DFT results

We ran HSE06 on r2SCAN geometries on an H atom (neighbours Zn at 1.74 Å (which has 4 O), Zn at 1.80 Å (4 O); nearest O at 2.55 and 2.60 Å) at an O vacancy with one H 2.8 Å away (charge 0; as H on metal; the missing O was bonded to 1 In, 1 Ga and 2 Zn; the metals nearest to the vacant site are Ga at 2.0 Å, In at 2.0 Å, Zn at 2.2 Å, Zn at 2.5 Å and In at 3.6 Å) in non-crystalline In–Ga–Zn oxide with [In]:[Ga]:[Zn] = 3:2:1 (remark: a learned potential made the glass; it may ionize in a larger cell; this form is never the stable one in HSE06) and found that its net s spin on the atom (in its PAW sphere) is 0.023 electrons.
We ran LAK on r2SCAN geometries on a Ga atom (neighbours O at 1.90, 2.01, 2.01, 2.05 and 2.18 Å; H at 1.73 Å; nearest metal Ga at 2.96 Å; 1.73 Å from the defect) at an O vacancy with one H 3.4 Å away (charge 0; as H on metal; the missing O was bonded to 3 Ga; the metals nearest to the vacant site are Ga at 2.2 Å, Ga at 2.4 Å, Ga at 2.6 Å, Ga at 3.1 Å and Ga at 3.3 Å) in glassy Ga2O3 (remark: a learned potential made the glass; this form is never the stable one in HSE06) and found that its net s spin on the atom (in its PAW sphere) is 0.002 electrons, its net p spin on the atom (in its PAW sphere) is 0.002 electrons and its net d spin on the atom (in its PAW sphere) is 0.002 electrons.
When an O atom (neighbours Ga at 1.81 Å (which has 3 O), Zn at 1.92 Å (4 O), Zn at 1.95 Å (4 O); 2.14 Å from the defect) at an O vacancy (charge +1; the missing O was bonded to 2 Ga and 1 Zn; nearest metals Ga at 1.7 Å, Ga at 1.8 Å, Zn at 2.1 Å, Zn at 3.1 Å and Ga at 3.3 Å) in amorphous Ga-Zn oxide (Ga:Zn = 2:1) is calculated with LAK on r2SCAN geometries (remark: a learned potential made the glass; this form is never the stable one in HSE06), the net s spin on the atom (in its PAW sphere) is 0.008 electrons and the net p spin on the atom (in its PAW sphere) is 0.084 electrons.
When an O atom (neighbours Ga at 1.81 Å (which has 4 O), In at 2.16 Å (6 O), In at 2.26 Å (6 O); 3.22 Å from the defect) at an O vacancy with one H 3.5 Å away (charge 0; as H on metal; the missing O was bonded to 1 In, 1 Ga and 2 Zn; the metals nearest to the vacant site are Zn at 1.6 Å, Ga at 2.1 Å, Zn at 2.2 Å, Zn at 2.2 Å and Zn at 3.6 Å) in glassy InGaZnO4 is calculated with HSE06 on r2SCAN geometries (remark: a learned potential made the glass; this form is never the stable one in HSE06), the net s spin on the atom (in its PAW sphere) is 0.002 electrons and the net p spin on the atom (in its PAW sphere) is 0.052 electrons.
When an In atom (neighbours O at 2.09, 2.16, 2.20, 2.27, 2.27 and 2.27 Å; nearest metal Ga at 3.25 Å; 5.6 Å from the defect) at an O vacancy holding one H (charge 0; as H on metal; the missing O was bonded to 2 In and 1 Ga; nearest metals In at 2.0 Å, Ga at 2.2 Å, Ga at 2.9 Å, In at 3.3 Å and In at 3.6 Å) in indium gallium oxide (amorphous, 3 In per 1 Ga) is calculated with LAK on r2SCAN geometries (remark: a learned potential made the glass; it may ionize in a larger cell; this form is never the stable one in HSE06), the net s spin on the atom (in its PAW sphere) is 0.005 electrons, the net p spin on the atom (in its PAW sphere) is 0.001 electrons and the net d spin on the atom (in its PAW sphere) is 0.000 electrons.
When a Zn atom (neighbours O at 1.95, 1.98, 2.04 and 2.10 Å; nearest metal Zn at 2.85 Å; 3.1 Å from the defect) at an O vacancy with one H 4.7 Å away (charge 0; as H on metal; the missing O was bonded to 1 In and 2 Zn; the metals nearest to the vacant site are In at 1.6 Å, Zn at 2.2 Å, Zn at 2.4 Å, Zn at 3.1 Å and Ga at 3.4 Å) in non-crystalline In–Ga–Zn oxide with [In]:[Ga]:[Zn] = 1:1:2 is calculated with DFT-r2SCAN (remark: a learned potential made the glass; it may ionize in a larger cell; this form is never the stable one in HSE06), the net s spin on the atom (in its PAW sphere) is 0.001 electrons, the net p spin on the atom (in its PAW sphere) is 0.000 electrons and the net d spin on the atom (in its PAW sphere) is 0.000 electrons.
We ran HSE06 on r2SCAN geometries on a Ga atom (neighbours O at 1.87, 1.89, 1.98 and 2.30 Å; nearest metal Ga at 3.13 Å; 1.72 Å from the defect) with the most spin in its sphere at an O vacancy (charge +1; the missing O was bonded to 2 Ga and 1 Zn; nearest metals Ga at 1.7 Å, Ga at 2.5 Å, Zn at 2.6 Å, Ga at 2.9 Å and Ga at 3.5 Å) in non-crystalline In–Ga–Zn oxide with [In]:[Ga]:[Zn] = 1:4:1 (remark: a learned potential made the glass; it may ionize in a larger cell; this form is never the stable one in HSE06) and found that its net s spin on the atom (in its PAW sphere) is 0.179 electrons, its net p spin on the atom (in its PAW sphere) is 0.104 electrons and its net d spin on the atom (in its PAW sphere) is 0.004 electrons.
We ran HSE06 on r2SCAN geometries on a Ga atom (neighbours O at 1.82, 1.83, 1.83 and 1.98 Å; nearest metal Ga at 3.00 Å; 4.38 Å from the defect) at an O vacancy with one H 3.2 Å away (charge 0; as H on metal; the missing O was bonded to 2 Ga and 1 Zn; the metals nearest to the vacant site are Ga at 1.6 Å, Zn at 1.7 Å, Zn at 2.6 Å, Ga at 3.1 Å and Ga at 3.2 Å) in amorphous Ga-Zn oxide (Ga:Zn = 1:1) (remark: a learned potential made the glass; this form is never the stable one in HSE06) and found that its net s spin on the atom (in its PAW sphere) is 0.001 electrons, its net p spin on the atom (in its PAW sphere) is 0.002 electrons and its net d spin on the atom (in its PAW sphere) is 0.001 electrons.
When an O atom (neighbours Ga at 1.90 Å (which has 3 O), Zn at 1.97 Å (4 O), Zn at 2.09 Å (5 O), Zn at 2.20 Å (4 O); 2.43 Å from the defect) at an O vacancy with one H 2.3 Å away (charge 0; as H on metal; the missing O was bonded to 1 Ga and 2 Zn; the metals nearest to the vacant site are Ga at 1.7 Å, Zn at 1.8 Å, Zn at 2.2 Å, Zn at 2.6 Å and Ga at 3.2 Å) in non-crystalline In–Ga–Zn oxide with [In]:[Ga]:[Zn] = 1:3:6 is calculated with HSE06 on r2SCAN geometries (remark: a learned potential made the glass; this form is never the stable one in HSE06), the net s spin on the atom (in its PAW sphere) is 0.001 electrons and the net p spin on the atom (in its PAW sphere) is 0.032 electrons.
We ran LAK on r2SCAN geometries on a Ga atom (neighbours O at 1.84, 1.85, 1.88 and 1.89 Å; nearest metal In at 3.18 Å; 4.6 Å from the defect) at an O vacancy with one H 2.1 Å away (charge 0; as H on metal; the missing O was bonded to 3 Ga; the metals nearest to the vacant site are Ga at 1.7 Å, Ga at 2.2 Å, Ga at 2.4 Å, Ga at 3.2 Å and Ga at 3.4 Å) in indium gallium oxide (amorphous, 1 In per 5 Ga) (remark: a learned potential made the glass; this form is never the stable one in HSE06) and found that its net s spin on the atom (in its PAW sphere) is 0.002 electrons, its net p spin on the atom (in its PAW sphere) is 0.002 electrons and its net d spin on the atom (in its PAW sphere) is 0.001 electrons.
When an In atom (neighbours O at 2.03, 2.06, 2.16, 2.22 and 2.25 Å; nearest metal Ga at 3.04 Å; 7.1 Å from the defect) at an O vacancy holding one H (charge 0; as H on metal; the missing O was bonded to 2 In and 2 Ga; nearest metals Ga at 1.7 Å, Ga at 2.3 Å, In at 2.4 Å, In at 2.6 Å and Ga at 3.6 Å) in indium gallium oxide (amorphous, 1 In per 2 Ga) is calculated with HSE06 on r2SCAN geometries (remark: a learned potential made the glass; it may ionize in a larger cell; this form is never the stable one in HSE06), the net s spin on the atom (in its PAW sphere) is 0.007 electrons, the net p spin on the atom (in its PAW sphere) is 0.004 electrons and the net d spin on the atom (in its PAW sphere) is 0.002 electrons.
We ran HSE06 on r2SCAN geometries on an In atom (neighbours O at 2.18, 2.19, 2.20, 2.25 and 2.28 Å; H at 2.06 Å; nearest metal Zn at 2.90 Å; 2.06 Å from the defect) at an O vacancy holding one H (charge 0; as H on metal; the missing O was bonded to 2 In and 2 Zn; nearest metals Zn at 1.9 Å, In at 2.0 Å, In at 2.0 Å, Zn at 2.3 Å and Zn at 3.1 Å) in amorphous In-Ga-Zn oxide (In:Ga:Zn = 5:1:6) (remark: a learned potential made the glass; it may ionize in a larger cell; this form is never the stable one in HSE06) and found that its net s spin on the atom (in its PAW sphere) is 0.006 electrons, its net p spin on the atom (in its PAW sphere) is 0.008 electrons and its net d spin on the atom (in its PAW sphere) is 0.003 electrons.
We ran LAK on r2SCAN geometries on an H atom (neighbours Zn at 1.79 Å (which has 4 O), In at 2.03 Å (4 O); nearest O at 2.67 and 2.70 Å) at an O vacancy with one H 2.6 Å away (charge 0; as H on metal; the missing O was bonded to 3 In; the metals nearest to the vacant site are In at 2.0 Å, In at 2.1 Å, In at 2.3 Å, Zn at 3.3 Å and Zn at 3.3 Å) in indium zinc oxide (amorphous, 5 In per 1 Zn) (remark: a learned potential made the glass; it may ionize in a larger cell; this form is never the stable one in HSE06) and found that its net s spin on the atom (in its PAW sphere) is 0.009 electrons.
We ran HSE06 on r2SCAN geometries on a Zn atom (neighbours O at 1.92, 1.95, 1.99 and 2.12 Å; nearest metal Ga at 2.87 Å; 2.28 Å from the defect) at an O vacancy with one H 2.2 Å away (charge 0; as H on metal; the missing O was bonded to 4 Zn; the metals nearest to the vacant site are Zn at 1.5 Å, Zn at 2.3 Å, Zn at 2.9 Å, Zn at 3.1 Å and Zn at 3.2 Å) in non-crystalline In–Ga–Zn oxide with [In]:[Ga]:[Zn] = 1:1:4 (remark: a learned potential made the glass; it may ionize in a larger cell; this form is never the stable one in HSE06) and found that its net s spin on the atom (in its PAW sphere) is 0.004 electrons, its net p spin on the atom (in its PAW sphere) is 0.005 electrons and its net d spin on the atom (in its PAW sphere) is 0.006 electrons.
We ran DFT-r2SCAN on an H atom (neighbours In at 1.84 Å (which has 4 O), In at 1.91 Å (5 O); nearest O at 2.52 and 2.77 Å) at an O vacancy with one H 2.4 Å away (charge 0; as H on metal; the missing O was bonded to 2 In, 1 Ga and 1 Zn; the metals nearest to the vacant site are In at 2.0 Å, In at 2.0 Å, In at 2.6 Å, In at 3.3 Å and Ga at 3.5 Å) in non-crystalline In–Ga–Zn oxide with [In]:[Ga]:[Zn] = 5:1:3 (remark: a learned potential made the glass; the structure isn't a minimum in HSE06; it may ionize in a larger cell; this form is never the stable one in HSE06) and found that its net s spin on the atom (in its PAW sphere) is 0.008 electrons.
We ran DFT-r2SCAN on a Zn atom (neighbours O at 1.91, 1.96, 1.98 and 2.19 Å; nearest metal Zn at 2.87 Å; 4.74 Å from the defect) at an O vacancy holding one H (charge 0; as H on metal; the missing O was bonded to 1 Ga and 3 Zn; nearest metals Zn at 1.6 Å, Ga at 1.9 Å, Zn at 2.3 Å, Zn at 2.3 Å and Ga at 3.2 Å) in gallium zinc oxide (amorphous, 1 Ga per 5 Zn) (remark: a learned potential made the glass; it may ionize in a larger cell; this form is never the stable one in HSE06) and found that its net s spin on the atom (in its PAW sphere) is 0.003 electrons, its net p spin on the atom (in its PAW sphere) is 0.001 electrons and its net d spin on the atom (in its PAW sphere) is 0.003 electrons.
When an H atom (neighbours Zn at 1.66 Å (which has 3 O), Zn at 1.67 Å (3 O); nearest O at 2.72 and 2.85 Å) at an O vacancy holding one H (charge 0; as H on metal; the missing O was bonded to 4 Zn; nearest metals Zn at 1.9 Å, Zn at 2.1 Å, Zn at 2.1 Å, Zn at 2.7 Å and Zn at 3.3 Å) in indium zinc oxide (amorphous, 1 In per 3 Zn) is calculated with HSE06 on r2SCAN geometries (remark: a learned potential made the glass; the structure isn't a minimum in HSE06; it may ionize in a larger cell; this form is never the stable one in HSE06), the net s spin on the atom (in its PAW sphere) is 0.002 electrons.
We ran HSE06 on r2SCAN geometries on an In atom (neighbours O at 2.02, 2.07, 2.08 and 2.27 Å; H at 2.44 Å; nearest metal Zn at 2.97 Å; 2.26 Å from the defect) at an O vacancy with one H 2.0 Å away (charge 0; as H on metal; the missing O was bonded to 1 In, 1 Ga and 1 Zn; the metals nearest to the vacant site are Ga at 1.7 Å, In at 2.3 Å, Zn at 2.6 Å, Zn at 2.9 Å and Ga at 3.4 Å) in non-crystalline In–Ga–Zn oxide with [In]:[Ga]:[Zn] = 2:1:1 (remark: a learned potential made the glass; this form is never the stable one in HSE06) and found that its net s spin on the atom (in its PAW sphere) is 0.005 electrons, its net p spin on the atom (in its PAW sphere) is 0.013 electrons and its net d spin on the atom (in its PAW sphere) is 0.009 electrons.
When an In atom (neighbours O at 2.03, 2.07, 2.10 and 2.15 Å; nearest metal In at 3.21 Å; 2.39 Å from the defect) at an O vacancy holding one H (charge 0; as H on metal; the missing O was bonded to 2 In and 1 Ga; nearest metals In at 2.1 Å, Ga at 2.2 Å, In at 2.4 Å, Zn at 3.8 Å and In at 3.9 Å) in non-crystalline In–Ga–Zn oxide with [In]:[Ga]:[Zn] = 10:1:1 is calculated with DFT-r2SCAN (remark: a learned potential made the glass; it may ionize in a larger cell; this form is never the stable one in HSE06), the net s spin on the atom (in its PAW sphere) is 0.007 electrons, the net p spin on the atom (in its PAW sphere) is 0.009 electrons and the net d spin on the atom (in its PAW sphere) is 0.005 electrons.
We ran DFT-r2SCAN on an H atom (neighbours Ga at 1.61 Å (which has 3 O), In at 2.07 Å (5 O); nearest O at 2.57 and 2.65 Å) at an O vacancy holding one H (charge 0; as H on metal; the missing O was bonded to 1 In and 2 Ga; nearest metals Ga at 1.8 Å, In at 2.1 Å, Ga at 2.8 Å, In at 3.5 Å and Ga at 3.7 Å) in amorphous In-Ga oxide (In:Ga = 1:1) (remark: a learned potential made the glass; it may ionize in a larger cell; this form is never the stable one in HSE06) and found that its net s spin on the atom (in its PAW sphere) is 0.006 electrons.
We ran LAK on r2SCAN geometries on an H atom (neighbours Ga at 1.61 Å (which has 3 O); nearest O at 2.54 and 2.57 Å; H at 1.82 Å) at an O vacancy holding two H (charge +1; as two H on metals; the missing O was bonded to 2 Ga and 1 Zn; nearest metals Ga at 1.8 Å, Ga at 2.2 Å, Zn at 2.3 Å, Ga at 2.9 Å and Ga at 3.2 Å) in gallium zinc oxide (amorphous, 5 Ga per 1 Zn) (remark: a learned potential made the glass; the structure isn't a minimum in HSE06; this form is never the stable one in HSE06) and found that its net s spin on the atom (in its PAW sphere) is 0.088 electrons.
We ran LAK on r2SCAN geometries on a Zn atom (neighbours O at 1.86, 1.94 and 1.98 Å; nearest metal Zn at 2.62 Å; 2.21 Å from the defect) at an O vacancy with one H 2.7 Å away (charge 0; as H on metal; the missing O was bonded to 1 In and 2 Zn; the metals nearest to the vacant site are In at 1.7 Å, Zn at 2.2 Å, Zn at 2.5 Å, Zn at 2.6 Å and Zn at 3.1 Å) in indium zinc oxide (amorphous, 1 In per 5 Zn) (remark: a learned potential made the glass; this form is never the stable one in HSE06) and found that its net s spin on the atom (in its PAW sphere) is 0.001 electrons, its net p spin on the atom (in its PAW sphere) is 0.020 electrons and its net d spin on the atom (in its PAW sphere) is 0.019 electrons.